DFT results

[DFT (r2SCAN)] BaMnCoP2 in No. 119: average volume per atom = 17.9 Å3/atom
[MS0] phi-AgIn2, Hf_In, 1 out of 16: density of states within about 0.4 eV of the Fermi energy = 0.409 states/eV per atom
[MACE-MPA-0 (machine-learned potential)] (001)-oriented IrCo8 surface in No. 139, t_film = 5.3 Å: specific surface energy = 2.58 J/m²
[DFT-PBEsol] hexagonal LiO, Be_Li (site 2 of 2), 1 out of 16: substitution energy = -1.03 eV
[PBE0-1/3] CrGaF4 in C2/c, Si substituting for Ga, 1 in 6 (remark: doubtful): calculated maximum gap around the Fermi energy = 3.428 eV
[PET-MAD-S 1.6 (machine-learned potential)] FrAg2CuTeS in Cm: average volume per atom = 34.6 Å3/atom
[HISS] InSbS3 in No. 12, two-dimensional (2D) nanosheet, layer number N = 1: calculated minimum direct band gap = 2.528 eV, hole effective mass (harmonic mean over directions) = 0.749 m0
[DFT-PBEsol] TaP in No. 109, B_P, 1 out of 18 (remark: doubtful): substitution energy = 2.25 eV
[DFT (LDA)] Fe3Al, thin (10-10)-oriented layer, film thickness ca. 9 Å, Miller–Bravais indices {10-10} in the hexagonal parent, Ru substitution at the outermost Fe positions: density of states within about 0.2 eV of the Fermi energy = 0.983 states/eV per atom, spin polarization P close to the Fermi level = 5.27 %, highest spin magnetic moment among all atomic sites = 1.882 μ_B
[DFT (r2SCAN)] In2Te in No. 12 (remark: doubtful: it includes the strain energy of another functional's geometry): heat of formation = -0.25 eV atom⁻¹ [observed: In2Te (phase not stated): formation enthalpy = -19 kcal/mol (298 K)]
[DFT (r2SCAN)] Mg3Y3CuZnGa in P3, neutral Y interstitial, 27-atom cell: largest displacement magnitude among host-lattice atoms = 2.310 Å
[DFT (r2SCAN)] (100)-oriented La2Ni2Ga surface in No. 15, t_film = 13.6 Å: WF = 2.32 eV
[MACE-MPA-0 (machine-learned potential)] Hf3Pt2Ag3 in P-62m: average volume per atom = 19.3 Å3/atom
[DFT-PBEsol] (010)-oriented CaBiO2Cl surface in No. 11, t_film = 8.2 Å: EA = 2.66 eV
[PET-MAD-S 1.6 (machine-learned potential)] A15 Mo3Sn, Ge_Mo, 1 out of 24: substitution energy = 1.56 eV
[DFT (LDA)] HgTeSe2, Sb substituting for Se in a sheet, 1 in 24 (remark: doubtful): VBM depth below vacuum = 5.49 eV
[r2SCAN+D3(BJ)-ATM] HfNb2B4 in No. 71, neutral O_i, supercell of 35 atoms: density of states within about 0.4 eV of the Fermi energy = 0.183 states/eV per atom
[DFT-PBEsol] RhZn2Al6 in No. 189: average volume per atom = 15.4 Å3/atom
[DFT-PBEsol] (110)-oriented Y2AuZn surface in No. 225, t_film = 10.0 Å: specific surface energy = 1.09 J/m²
[r2SCAN+rVV10] Mg2TiIn3S8 in No. 166, neutral Vac_Mg, supercell of 28 atoms: total magnetic moment per cell = 0.000 μ_B, highest spin magnetic moment among all atomic sites = 0.000 μ_B
[mBEEF] Pd3Ni3In14 in No. 160, Pt_Ni, 1 out of 6: density of states within about 0.4 eV of the Fermi energy = 0.256 states/eV per atom
[DFT (LDA)] Cr3Co5 in No. 65: density of states within about 0.4 eV of the Fermi energy = 1.579 states/eV per atom, highest spin magnetic moment among all atomic sites = 0.000 μ_B
[AM05] LiTi3O6 in R3: density of states within about 0.4 eV of the Fermi energy = 0.462 states/eV per atom, spin polarization P close to the Fermi level = 25.81 %, highest spin magnetic moment among all atomic sites = 0.371 μ_B
[r2SCAN-L] (10-10)-oriented Y3IrNi2Al3 surface in No. 189, t_film = 18.1 Å: density of states within about 0.2 eV of the Fermi energy = 0.866 states/eV per atom